[r2SCAN+rVV10] polar orthorhombic (Pca21) Hf₀.₅Zr₀.₅O₂, biaxially strained (-1%) (111) film, one Hf₁₆Zr₁₆O₆₄ special quasi-random supercell, monodomain state, direction 1 the long axis and direction 3 the polar axis, with P measured from fluorite: clamped-ion term e33^(0) = 0.65 C/m2, e33^int = -2.32 C/m2, unrelaxed-ion elastic constant C33 = 449 GPa
[HISS] monoclinic HfO₂, Ruᵢ center, spin-polarized, total moment 1 μB at charge state +3 and 2 μB at charge state +2 (remark: a lower electronic state was found; the spin is unsure; such values missed their lab check): vertical photoluminescence energy for electron capture at charge +3 = 1.93 eV, vertical photoionisation energy for electron release from charge state +2 = 5.83 eV
[one-shot HSE06 on r2SCAN+rVV10 orbitals and geometries] free-standing Al₂O₃(001) (θ parent phase, C2/m, thickness of 6 cation layers), indexed with a = 11.8 Å, b = 2.9 Å, c = 5.6 Å, (2×1) slab, each surface with 2 adsorbed H₂O per 34 Å² (remark: not checked against measurements; sensitive to the arrangement of H; the k-mesh can miss a band edge): χ (bulk CBM, two-surface average) = 1.22 eV
[scalar-relativistic LDA] free pair of neutral sodium and iridium atoms, lowest-energy electronic solution found, vs. two non-interacting atoms (remark: not checked against measurements; lacks spin-orbit coupling, which matters here): interatomic potential at 0.9 Å = 150.3 eV, interatomic potential at 1 Å = 93.63 eV, interatomic potential at 1.1 Å = 57.80 eV, interatomic potential at 1.2 Å = 35.44 eV, interatomic potential at 1.3 Å = 21.68 eV, interatomic potential at 1.4 Å = 13.30 eV
[PBE0-D3(BJ)/SMD//B3LYP-D4 with 12 explicit outer waters] complexation of [TaO(OH)₃(H₂O)₂] by Br⁻ in water that consumes H⁺ and yields [TaBr(OH)₄(H₂O)] plus H₂O (remark: not checked against measurements, and ωB97M-V/SMD's mean absolute error on binding constants is 1.8 log units): decimal logarithm of the equilibrium constant K at 25 °C = -4.0
[r2SCAN ΔSCF on r2SCAN+rVV10 geometries] uncovered, distorted (100) face of TaN in its cubic phase, surface Ta atom (bonded to 5 N, and to In of the adsorbate; 0.6 Å below the adsorbate-free surface's top heavy atom) beside reacted InMe3 (split into CH3In (on Ta) and 2 × CH3 (on Ta)), 0.65 nm⁻² coverage (remark: its lab check passed, but had no case like this; the thin slab distorts; the surface is metastable, as it has a lower form; the slab is probably too thin, so it may be 0.4 eV off; other products may be lower): XPS chemical shift of Ta 4f7/2 from the substrate component = -0.25 eV, initial-state contribution to the Ta 4f7/2 core-level shift relative to the substrate peak = -0.32 eV, ΔBE_final(Ta 4f7/2) vs. substrate peak = 0.07 eV
[TASK on r2SCAN+rVV10 geometries] 2H-WSe2 (P63/mmc) with Ta on 2% of the W sites (3.2×10²⁰ cm⁻³), bulk layered crystal, periodic array of neutral dopants, at the undoped r2SCAN+rVV10 lattice, no spin-orbit coupling (remark: the same calculation in HSE06 missed its lab check): calculated doping-induced band gap change between the host-like band edges = -0.031 eV
[DFT (r2SCAN)] Mo substituting for Al at the Σ5 (210)[001] symmetric tilt grain boundary in L12 Al3Sc, 2.68 solute atoms per nm²: minimum Mo-Al distance = 2.70 Å, minimum Mo-Sc distance = 2.92 Å, solute-induced expansion normal to the boundary (relative to the clean boundary) = -0.01 Å
[scalar-relativistic r2SCAN] free pair of neutral arsenic and rhenium atoms, lowest-energy electronic solution found, vs. two non-interacting atoms (remark: not checked against measurements): interatomic potential at 0.8 Å = 494.9 eV, interatomic potential at 0.9 Å = 302.3 eV
[r2SCAN-D4//ωB97X-D3(BJ)] electron-impact ion-pair formation from gas-phase CCl₂BrI giving CClBrI⁺ and Cl⁻ (remark: not checked against measurements): thermochemical threshold Eth(0 K) = 6.83 eV
[LAK on r2SCAN geometries] InGaZnO₄ quenched into the amorphous state at 3 K ps⁻¹, In atom (bonded to 5 O; 2.78 Å from the defect) at interstitial H (charge +1; as a hydroxyl; nearest metals Zn at 2.4 Å, Zn at 2.5 Å, In at 2.6 Å, In at 2.8 Å and Ga at 3.3 Å) (remark: such values missed their lab check, which had only other elements; a learned potential made the glass): QCC C_Q for In-115 = 310 MHz
[r2SCAN+rVV10] Ce-doped polar orthorhombic Hf₀.₅Zr₀.₅O₂ (Pca2₁) with Ce on 6.25% of cation sites, (001) film, biaxial strain ε = -3%, one quasi-random cation arrangement in a Hf₁₅Zr₁₅Ce₂O₆₄ cell: ⟨Z*⟩ of Ce = 5.54 e, ⟨Z*⟩ of Hf = 5.28 e, ⟨Z*⟩ of Zr = 5.38 e, ⟨Z*⟩ of O = -2.67 e
[scalar-relativistic PBE0] free pair of neutral copper and yttrium atoms, lowest-energy electronic solution found, vs. two non-interacting atoms (remark: not checked against measurements): interatomic potential at 1.2 Å = 44.87 eV, interatomic potential at 1.3 Å = 28.25 eV, interatomic potential at 1.4 Å = 17.75 eV, interatomic potential at 1.5 Å = 11.12 eV, interatomic potential at 1.6 Å = 6.924 eV, interatomic potential at 1.8 Å = 2.357 eV
[transition-state theory on r2SCAN+rVV10] clean Mo(110), reaction Mo(CO)6 → Mo(CO)5* + CO* at a full inhibitor layer of C6H6 (bound by C6H6 → C6H5* + ½ H2; 2.6 per nm²), less one molecule per cell,, 1.54 nm² periodic slab, gas held at 10 Pa (remark: not checked against measurements; no saddle was found; the product can fall back, so it assumes a further step that takes 1 s; the products lie above the transition state; with estimated vibrations): base-10 logarithm of the per-site net rate in s⁻¹ at 150 °C, assuming no competing reactions = -1.5, base-10 logarithm of the per-site net rate in s⁻¹ at 250 °C, assuming no competing reactions = -1.2, base-10 logarithm of the per-site net rate in s⁻¹ at 350 °C, assuming no competing reactions = -1.0
[hybrid DFT (HSE06)] quartz (SiO₂) (P3₂21, No. 154), B_Si–P_Si center, charge +1, spin 1/2, about C1 symmetry, nucleus: Si with 4 O at 1.59 to 1.67 Å, 1.67 Å from the atom with the most spin (remark: the isotropic part lacks core polarization): ²⁹Si HFC Axx (principal value of smallest magnitude) = 17.0 MHz, middle principal silicon-29 HFC value by magnitude = 18.9 MHz, largest-magnitude principal component of A(²⁹Si) = 19.1 MHz
[transition-state theory with Eckart tunneling on r2SCAN-D4//ωB97X-D3(BJ)] the gas-phase silylation Nb(CH3)3Cl2 + SiH4 → Nb(SiH3)(CH3)3Cl + HCl (remark: not checked against measurements): common logarithm of the high-pressure limiting rate coefficient in cm³ molecule⁻¹ s⁻¹ at 100 °C = -37.0, common logarithm of the high-pressure limiting rate coefficient in cm³ molecule⁻¹ s⁻¹ at 200 °C = -31.8, common logarithm of the high-pressure limiting rate coefficient in cm³ molecule⁻¹ s⁻¹ at 300 °C = -28.4, common logarithm of the high-pressure limiting rate coefficient in cm³ molecule⁻¹ s⁻¹ at 400 °C = -25.9